Compound	Case	Functional	Remark	Result
β-Si3N4(0001) with 6.0 NH2 and 6.0 NH per nm²	reaction N-WF3(NH2)2* + NH3 → N-WF2(NH2)3* + HF (co-reactant's ligand exchange; following N-H* + WF6 → N-WF5* + HF and then N-WF5* + NH3 → N-WF4(NH2)* + HF and then N-WF4(NH2)* + NH3 → N-WF3(NH2)2* + HF; the grafted W is bonded to one N of the surface; one surface proton has also moved), 1.50 nm² cell	transition-state theory on rev-vdW-DF2//r2SCAN+rVV10	r2SCAN+rVV10 missed its lab check on barriers; a higher saddle may lie on the way; the products lie above the transition state	log_10 r for barrier crossing from the gas phase (r in s⁻¹ per unoccupied site, p = 1 Torr, T = 100 °C) -2.4; log_10 r for barrier crossing from the gas phase (r in s⁻¹ per unoccupied site, p = 1 Torr, T = 200 °C) -1.2; log_10 r for barrier crossing from the gas phase (r in s⁻¹ per unoccupied site, p = 1 Torr, T = 300 °C) -0.5; log_10 r for barrier crossing from the gas phase (r in s⁻¹ per unoccupied site, p = 1 Torr, T = 400 °C) 0.1
(100) silicon with a 2×1 dimer reconstruction and every dimer atom singly Cl-terminated	etch step Cl(g) → Cl (on the site's own Si), with the surface's Ge-Si parted (the first reaction of Cl• near the Si-Si back bond of (*Ge)(*Si)SiCl2; once the site has reacted with 1 Cl2; Ge in place of one of the site's Si neighbours), 1.18 nm² cell	transition-state theory on RPBE//r2SCAN+rVV10	r2SCAN+rVV10 missed its lab check on barriers; another bond may react more easily; includes the strain of a crowded layer; semilocal DFT tends to lower or remove radicals' barriers; without the halogen atom's spin-orbit coupling	common logarithm of the rate in s⁻¹ per empty site for crossing the barrier from the gas at 1 Torr and 600 °C 3.5
silanol-terminated SiO2(101) in the α-cristobalite structure, α_OH = 4.9 OH/nm² (single silanols only)	reaction O-Mn(iPr-amd)* + NH3 → O-Mn(NH2)* + HiPr-amd (co-reactant's ligand exchange; following O-H* + Mn(iPr-amd)2 → O-Mn(iPr-amd)* + HiPr-amd; the grafted Mn is bonded to one O and one OH of the surface; iPr-amd = N,N'-diisopropylacetamidinato), 1.63 nm² cell	transition-state theory on r2SCAN+rVV10	this method missed its lab check on barriers; a barrierless path may exist	lg(r/s⁻¹) per free surface site, gas → TS, 1 Torr, 200 °C 2.0; lg(r/s⁻¹) per free surface site, gas → TS, 1 Torr, 300 °C 2.0; lg(r/s⁻¹) per free surface site, gas → TS, 1 Torr, 400 °C 2.0; log10[k(100 °C)/s⁻¹], starting from the adsorbed state 1.7; log10[k(200 °C)/s⁻¹], starting from the adsorbed state 3.9; log10[k(300 °C)/s⁻¹], starting from the adsorbed state 5.4
otherwise H-covered 2×1 surface of 3C-SiC(001)	reaction SiH4(g) → SiH3* + H* (dissociative adsorption) at the two atoms of one dimer (bare Si and bare Si), 1.52 nm² cell	transition-state theory on r2SCAN+rVV10	this method missed its lab check on barriers	lg(r/s⁻¹) per free surface site, gas → TS, 1 Torr, 1100 °C 4.1; lg(r/s⁻¹) per free surface site, gas → TS, 1 Torr, 1350 °C 4.0; lg(r/s⁻¹) per free surface site, gas → TS, 1 Torr, 1600 °C 4.0; log10[k(1100 °C)/s⁻¹], starting from the adsorbed state 12.1; log10[k(1350 °C)/s⁻¹], starting from the adsorbed state 12.1